Computed values

HSE06 run on (100)-oriented orthorhombic LiFeO3 surface (space group Pnna), 7.1-Å-thick slab (remark: not the ground state) finished: largest atomic spin magnetic moment = 2.483 μ_B
PBEsol+SOC run on GdAlO3 perovskite (space group Pnma), (100) surface, 5.3 Å film finished: largest atomic spin magnetic moment = 6.734 μ_B, maximum absolute m_orb over all atomic sites = 0.021 μ_B
HSE06 run on (001)-oriented orthorhombic Cs2IrOCl5 surface (space group Cmcm), 8.6-Å-thick slab finished: largest atomic spin magnetic moment = 0.842 μ_B
HSE06 run on tetragonal MnN (space group I4/mmm), substitutional P impurity at the N site, site fraction 1/16 finished: largest atomic spin magnetic moment = 3.835 μ_B